{"formula": "CsTl3Cd2Ti2O8", "sg": "P-4", "xc": "r²SCAN50+SOC", "remark": "doubtful: it includes the strain energy of another functional's geometry", "energy of mixing from Cs2CdTiO4 and Tl2CdTiO4 in the I-4 structure [meV/atom]": 2.630}